Simulation summary

Compound	Symmetry	Functional	ωp [eV]	RMS Fermi velocity [×10⁵ m/s]	Electrical resistivity times electron MFP [×10⁻¹⁶ Ω m²]	Minimum plasma energy ħω_p [eV]	Drude plasma energy (maximum over directions) [eV]	ρ × λ (best axis) [×10⁻¹⁶ Ω m²]
BaAg2SnTe4	I222	r²SCAN+rVV10	0.45	3.10	823	0.31	0.51	661
Ag2GaAl4	R-3m	DFT-r2SCAN	8.10	10.9	8.85	7.01	8.60	8.02